an O vacancy in amorphous InGaZnO4 of low density (4.75 g/cm³) | HISS (remark: a learned potential made the glass; not checked against measurements) | std. dev. over samples of the long-range hopping barrier from the deepest site, charge +2 0.20 eV
the third transition state in the aqueous cleavage of the Si-N bond of Si(CH2SiH3)(OH)2-NHSiH3 (a cluster model of SiCN) by water (helped by H3PO4), 3 further explicit waters, etchant at 1 mol/L, associative path; at this point: Si-N breaks | B3LYP-D4/C-PCM | distance between the central Si and the leaving N 2.417 Å | magnitude of the imaginary wavenumber 131 cm⁻¹